DFT results

- C21H25NO6 in P1, No. 1: r²SCAN+rVV10 shifted to the HSE06 gap n (λ = 589 nm, E at 29° to c) 1.61, real part of the refractive index at 589 nm with the electric field 21° off the a axis 1.70, n (λ = 589 nm, E at 51° to b) 1.79
- BiAlO3 in Pmc21: r²SCAN shifted to the HSE06 gap refractive index at 589 nm for light polarized along a 2.37, refractive index along the b axis at 589 nm 2.28, refractive index nc at 589 nm 2.22
- Ca10(O2)(PO4)6 in P-3, No. 147: r²SCAN shifted to the HSE06 gap no(589 nm) 1.67, refractive index nc at 589 nm 1.68
- Hg3SnTe2F6 in P-3m1, No. 164: r²SCAN+rVV10 shifted to the HSE06 gap no(589 nm) 2.53, refractive index nc at 589 nm 2.41
- C8H24O4P2S in P4_2/nmc, No. 137: r²SCAN+rVV10 shifted to the HSE06 gap no(589 nm) 1.62, refractive index nc at 589 nm 1.64
- Na2LiVS4 in Pmn2_1, No. 31: r²SCAN shifted to the HSE06 gap refractive index at 589 nm for light polarized along a 2.63, refractive index along the b axis at 589 nm 2.62, refractive index nc at 589 nm 2.61
- Pb4GaSb3O13 in R3m, No. 160: r²SCAN shifted to the HSE06 gap no(589 nm) 2.30, refractive index nc at 589 nm 2.32
- La2OSe2 in Pnma, No. 62: r²SCAN+rVV10 shifted to the HSE06 gap refractive index at 589 nm for light polarized along a 2.52, refractive index along the b axis at 589 nm 2.65, refractive index nc at 589 nm 2.71
- Tl5InO4 in C2/m, No. 12: r²SCAN+rVV10 shifted to the HSE06 gap refractive index along the b axis at 589 nm 3.21, n (λ = 589 nm, E at 20° to c) 3.33, real part of the refractive index at 589 nm with the electric field 32° off the a axis 3.39
- Rb2ZnNp3O12 in C2/m, No. 12: r²SCAN shifted to the HSE06 gap real part of the refractive index at 589 nm with the electric field 12° off the a axis 2.03, refractive index along the b axis at 589 nm 2.08, n (λ = 589 nm, E at 43° to c) 2.10
- TlDySe2 in R-3m: r²SCAN+rVV10 shifted to the HSE06 gap no(589 nm) 2.98, refractive index nc at 589 nm 3.11
- Sr2(O2)F2 in C2/m, No. 12: r²SCAN shifted to the HSE06 gap n (λ = 589 nm, E at 35° to c) 1.54, real part of the refractive index at 589 nm with the electric field 39° off the a axis 1.57, refractive index along the b axis at 589 nm 1.64
- Pb3Se2I2 in C2/m, No. 12: r²SCAN+rVV10 shifted to the HSE06 gap n (λ = 589 nm, E at 26° to c) 3.33, real part of the refractive index at 589 nm with the electric field 17° off the a axis 3.70, refractive index along the b axis at 589 nm 3.92
- KNiGa2(PO4)3·2H2O in C2/c, No. 15: r²SCAN+U shifted to the HSE06 gap n(589 nm) nearly ⊥ ab 1.59, real part of the refractive index at 589 nm with the electric field 3° off the a axis 1.60, refractive index along the b axis at 589 nm 1.62
- C8H9NO3 in P-1, No. 2: r²SCAN+rVV10 shifted to the HSE06 gap n (λ = 589 nm, E at 52° to b) 1.53, n (λ = 589 nm, E at 42° to b) 1.91, real part of the refractive index at 589 nm with the electric field 32° off the a axis 2.10
- K2Sb4O11 in C2/m: r²SCAN shifted to the HSE06 gap n (λ = 589 nm, E at 20° to c) 1.76, refractive index along the b axis at 589 nm 1.76, real part of the refractive index at 589 nm with the electric field 25° off the a axis 1.79